With r2SCAN, we obtain for LaTaN2O [Pbcm] an a of 5.694 angstrom, a lattice constant b of 5.665 angstrom and a unit-cell parameter c of 8.179 angstrom.
Calculations on CuMnSnSe4 [Imma] with PBEsol yield an a of 7.447 angstrom, a lattice constant b of 7.562 angstrom and a unit-cell parameter c of 10.62 angstrom.
With PBEsol, we obtain for Gd incorporated on the Y sublattice (GdY) (site 2 of 2) in Y6As5S [C2/m, no. 12] (site fraction 1/18) an a of 6.996 angstrom, a lattice constant b of 12.11 angstrom, a unit-cell parameter c of 6.995 angstrom, an average distance from the dopant site to its 6 nearest neighbors of 2.863 angstrom and a relative change in volume per atom of 0.175 %.
With r2SCAN, we obtain for Co incorporated on the Pt sublattice (CoPt) in Al3NiPt [P3m1, no. 156] (site fraction 1/6) an a of 4.094 angstrom, a unit-cell parameter c of 5.011 angstrom, an average distance from the dopant site to its 11 nearest neighbors of 2.544 angstrom and a relative change in volume per atom of -1.487 %.
Calculations on Ru6Ge2Si [P-62m, no. 189] with r2SCAN yield an a of 7.096 angstrom, a unit-cell parameter c of 2.787 angstrom, a mass density of 10.66 g/cm^3, a ⟨d_NN⟩ of 2.528 angstrom and an average distance between Ru and its 12 nearest neighbours of 2.701 angstrom.
With r2SCAN, we obtain for RhSrF6 [R-3m, no. 166] an a of 7.215 angstrom, a unit-cell parameter c of 6.960 angstrom, a mass density of 4.834 g/cm^3, a ⟨d_NN⟩ of 2.005 angstrom and a minimum nearest-neighbour distance of 1.912 angstrom.
With r2SCAN, we obtain for Hf4Mn [I4/m] an a of 7.807 angstrom and a unit-cell parameter c of 3.230 angstrom.
With r2SCAN, we obtain for HgCdSe2 [I-42d, no. 122] an a of 6.158 angstrom and a unit-cell parameter c of 12.32 angstrom.
Calculations on SnGe2 [Pmm2, no. 25] with r2SCAN yield an a of 4.216 angstrom, a lattice constant b of 4.231 angstrom and a unit-cell parameter c of 18.03 angstrom.
With r2SCAN, we obtain for La incorporated on the Ca sublattice (LaCa) in AlZn7Ca2 [P-4m2, no. 115] (site fraction 1/8) an a of 4.167 angstrom, a unit-cell parameter c of 10.79 angstrom, an average distance from the dopant site to its 16 nearest neighbors of 3.317 angstrom and a relative change in volume per atom of 0.693 %.
With r2SCAN, we obtain for P incorporated on the As sublattice (PAs) (site 5 of 6) in AlGa2B3As6 [P1, no. 1] (site fraction 1/24) an a of 3.665 angstrom, a lattice constant b of 7.450 angstrom, a unit-cell parameter c of 8.242 angstrom, a mean distance between the dopant and the closest atom of 2.030 angstrom and a relative change in volume per atom of -0.509 %.
Calculations on Ag substituting for Mo (11-fold site) in MoAl4 [Cm] (1 in 6) with r2SCAN yield an a of 5.269 angstrom, a lattice constant b of 17.74 angstrom, a unit-cell parameter c of 5.192 angstrom, an average distance from the dopant site to its 11 nearest neighbors of 2.822 angstrom and a relative change in volume per atom of 0.679 %.